Computed values

At the HSE06 level, interstitial C near the interface of nitrided SiO2 on 4H-SiC(11-20) (0.9 Å into the 4H-SiC from interface 2, bonded to 1 C + 2 Si at charge +2, bonded to 4 Si at charge -2) (remark: one site in one model; the defect moves or rebonds away from this site) shows a net spin moment (charge state 0) of 0.00 μB, a length of the C atom's shortest bond, to Si (charge state 0) of 1.865 Å and an intrinsic atomic orbital (IAO) charge of the C atom (charge state 0) of -1.06 e.
According to HSE06, missing O atom near the interface of a HfO₂ film on Ge(001) (0.2 Å into the amorphous HfO2 from interface 2, the lower (001) face of Ge against HfO2, at a site bonded to 2 Ge + 1 Hf) (remark: one site in one model; the carrier is trapped on other atoms nearby) has a net spin moment (charge state +1) of 1 μB, a shortest distance across the vacancy, Ge-Hf (charge state +1) of 3.62 Å and a largest Hirshfeld spin of one atom, on Ge (charge state +1) of 0.18 μB.
According to HSE06, the O-for-N substitution at a threefold N bonded to two Si and one Al, close to the interface between Si₃N₄ and the polar faces of Al₀.₂₅Ga₀.₇₅N (1.1 Å into amorphous Si₃N₄ from interface 1 (metal-polar Al₀.₂₅Ga₀.₇₅N(0001)/Si₃N₄)) (remark: one site in one model) has a net spin moment (charge state 0) of 0.00 μB, a length of the O atom's shortest bond, to Si (charge state 0) of 1.783 Å and an intrinsic atomic orbital (IAO) charge of the O atom (charge state 0) of -0.82 e.
According to HSE06, an O dangling bond (backed by one Si) with added F near the interface of SiO2 on Si(001) (at a depth of 4.0 Å in amorphous SiO₂ from interface 1) (remark: one site in one model) has a net spin moment (charge state 0) of 0.00 μB, a length of the F atom's shortest bond, to O (charge state 0) of 1.417 Å and an intrinsic atomic orbital (IAO) charge of the F atom (charge state 0) of -0.13 e.
At the HSE06 level, an O vacancy with added H and F near the interface of amorphous HfO2 on amorphous SiO2 (0.3 Å into the amorphous HfO2 from interface 1) (remark: one site in one model) shows a net spin moment (charge state -2) of 0.00 μB.
At the HSE06 level, the (V_O + H) complex near the SiO₂/Si₀.₇₅Ge₀.₂₅(001) interface with Si₀.₇₅Ge₀.₂₅ coherently strained to Si (at a depth of 1.8 Å in amorphous SiO₂ from interface 1) (remark: one site in one model) shows a net spin moment (charge state +1) of 0.00 μB, a length of the H atom's shortest bond, to Si (charge state +1) of 1.559 Å and an intrinsic atomic orbital (IAO) charge of the H atom (charge state +1) of -0.22 e.
At the HSE06 level, an Al vacancy near the interface of pseudomorphic Al₀.₂₅Ga₀.₇₅N on GaN(0001) (Al₀.₂₅Ga₀.₇₅N side of interface 2, which is the N-polar (000-1) face of GaN, 3.5 Å in, 4 N nearest neighbours) (remark: one site in one model) shows a net spin moment (charge state -2) of 1 μB, a shortest distance across the vacancy, N-N (charge state -2) of 3.44 Å and a largest Hirshfeld spin of one atom, on N (charge state -2) of 0.75 μB.
At the HSE06 level, an O vacancy with added H near the interface of amorphous SiO2 on amorphous InGaZnO4 (1.5 Å into the amorphous SiO2 from interface 2) (remark: one site in one model; the passivant doesn't stay bonded at the defect) shows a net spin moment (charge state +3) of 0.00 μB, a length of the H atom's shortest bond, to O (charge state +3) of 0.978 Å and an intrinsic atomic orbital (IAO) charge of the H atom (charge state +3) of 0.40 e.
At the HSE06 level, O_i near the a-Al₂O₃/a-SiO₂ interface (z = 0.1 Å into a-SiO₂ (z = 0 at interface 2), bonding neighbors: q = +1, 1 Al + 1 O, and q = -2, 3 Al) (remark: one site in one model) shows a net spin moment (charge state -2) of 0.00 μB, a length of the O atom's shortest bond, to Al (charge state -2) of 1.741 Å and an intrinsic atomic orbital (IAO) charge of the O atom (charge state -2) of -0.92 e.
According to HSE06, O_i near the a-HfO₂/a-In₃GaZn₂O₈ interface (interface 2, 4.3 Å into a-In₃GaZn₂O₈, bonds to 1 In + 2 O (q = +2) and to 3 In + 1 Zn (q = -2)) (remark: one site in one model; its depth differs with its charge) has a net spin moment (charge state +1) of 1 μB, a length of the O atom's shortest bond, to O (charge state +1) of 1.311 Å, an intrinsic atomic orbital (IAO) charge of the O atom (charge state +1) of -0.20 e and a largest Hirshfeld spin of one atom, on O (charge state +1) of 0.52 μB.
According to HSE06, a silicon vacancy (V_Si) in the vicinity of the Si(001)-HfO₂ interface (8.5 Å into the Si from interface 2, the lower (001) face of Si against HfO2, at a site bonded to 4 Si) (remark: one site in one model) has a net spin moment (charge state -2) of 0.00 μB and a shortest distance across the vacancy, Si-Si (charge state -2) of 2.58 Å.
According to HSE06, O vacancy with added Cl near the amorphous La₂O₃/amorphous SiO₂ interface (at a depth of 0.5 Å in amorphous La₂O₃ from interface 1) (remark: one site in one model) has a net spin moment (charge state +1) of 0.00 μB, a length of the Cl atom's shortest bond, to Si (charge state +1) of 2.097 Å and an intrinsic atomic orbital (IAO) charge of the Cl atom (charge state +1) of -0.16 e.
At the HSE06 level, oxygen vacancy near the a-HfO₂/a-Al₂O₃ interface (layer: amorphous HfO₂, distance from interface 1: 1.9 Å, bonded atoms: 3 Hf) (remark: one site in one model; the defect moves or rebonds away from this site) shows a net spin moment (charge state +2) of 0.00 μB and a shortest distance across the vacancy, Hf-Hf (charge state +2) of 3.25 Å.
According to HSE06, oxygen vacancy near the a-HfO₂/a-In₂O₃ interface (2.0 Å deep in the a-HfO₂ layer measured from interface 1, bonded to 3 Hf and 1 In) (remark: one site in one model) has a net spin moment (charge state 0) of 0.00 μB and a shortest distance across the vacancy, In-Hf (charge state 0) of 2.88 Å.
At the HSE06 level, gallium substituting for hafnium near the interface of amorphous HfO₂ on amorphous InGaZn₄O₇ (layer: amorphous HfO₂, distance from interface 2: 2.1 Å, bonded atoms: 8 O) (remark: one site in one model) shows a net spin moment (charge state +2) of 1 μB, a length of the Ga atom's shortest bond, to O (charge state +2) of 1.950 Å, an intrinsic atomic orbital (IAO) charge of the Ga atom (charge state +2) of 0.98 e and a largest Hirshfeld spin of one atom, on O (charge state +2) of 0.47 μB.
According to HSE06, Ge dangling bond with three Ge back-bonds in the presence of added F, near the nitrided GeO₂/Ge(001) interface (at a depth of 0.9 Å in the Ge from interface 2) (remark: one site in one model) has a net spin moment (charge state 0) of 0.00 μB, a length of the F atom's shortest bond, to Ge (charge state 0) of 1.761 Å and an intrinsic atomic orbital (IAO) charge of the F atom (charge state 0) of -0.52 e.
According to HSE06, a Ga vacancy holding 3 added H near the Al₂O₃-on-GaN(0001) interface (3.4 Å from the Al₂O₃/Ga-face GaN(0001) interface (interface 1), on the GaN side) (remark: one site in one model) has a net spin moment (charge state 0) of 0.00 μB.
At the HSE06-D3(BJ) on r2SCAN+rVV10 geometries level, a free-standing 1H-MoS₂ monolayer with one top-face S monovacancy and a single H atom on the sheet (landed via the lower side) shows a net spin moment of 1 μB, a size of the largest atomic moment that opposes the main one (in its PAW sphere) of 0.35 μB, a size of the largest atomic moment (in its PAW sphere) of 0.64 μB and a calculated gap between the filled and empty levels at Γ (in a periodic sheet of 80 atoms) of 1.24 eV.
At the HSE06 level, a Si dangling bond (backed by two Si and one O) with added F near the interface of HfO2/SiO2 on Si(001) (model 2) (depth 0.6 Å in the Si, upper (001) face against SiO₂, interface 1) (remark: one site in one model) shows a net spin moment (charge state 0) of 0.00 μB, a length of the F atom's shortest bond, to Si (charge state 0) of 1.600 Å and an intrinsic atomic orbital (IAO) charge of the F atom (charge state 0) of -0.54 e.
At the HSE06 level, missing N atom near the interface of a Si₃N₄ film on Si(111) (layer: amorphous Si₃N₄, distance from interface 1: 5.4 Å, bonded atoms: 3 Si) (remark: one site in one model; the defect moves or rebonds away from this site) shows a net spin moment (charge state -1) of 0.00 μB and a shortest distance across the vacancy, Si-Si (charge state -1) of 2.30 Å.
According to HSE06, copper substituting for gallium near the interface of amorphous Al₂O₃ on amorphous InGa₃Zn₂O₈ (layer: amorphous InGa₃Zn₂O₈, distance from interface 1: 0.4 Å, bonded atoms: 4 O) (remark: one site in one model; a broken-symmetry spin state; its depth differs with its charge) has a net spin moment (charge state +4) of 2 μB, a length of the Cu atom's shortest bond, to O (charge state +4) of 1.839 Å, an intrinsic atomic orbital (IAO) charge of the Cu atom (charge state +4) of 1.31 e and a largest Hirshfeld spin of one atom, on O (charge state +4) of 0.98 μB.
According to HSE06, a Ga dangling bond (backed by three N) with Ge in place of the Ga near the interface of HfO2 on GaN(0001) (0.7 Å into the GaN from interface 1, the Ga face, (0001), of GaN against HfO2) (remark: one site in one model) has a net spin moment (charge state +1) of 1 μB, a length of the Ge atom's shortest bond, to N (charge state +1) of 1.900 Å, an intrinsic atomic orbital (IAO) charge of the Ge atom (charge state +1) of 0.98 e and a largest Hirshfeld spin of one atom, on Ge (charge state +1) of 0.53 μB.
At the HSE06 level, gallium on the arsenic site near the HfO₂/GaAs(110) interface (interface 1 (HfO₂ on the upper (110) face of GaAs), 3.1 Å into GaAs, bonded to 4 Ga) (remark: one site in one model) shows a net spin moment (charge state +2) of 0.00 μB, a length of the Ga atom's shortest bond, to Ga (charge state +2) of 2.408 Å and an intrinsic atomic orbital (IAO) charge of the Ga atom (charge state +2) of -0.07 e.
At the HSE06+D3(BJ) level, an S vacancy with added 2 F near the interface of amorphous Al2O3 on monolayer MoS2 (1.5 Å into the monolayer MoS2 from interface 1) (remark: one site in one model; its depth differs with its charge) shows a net spin moment (charge state -2) of 0.00 μB.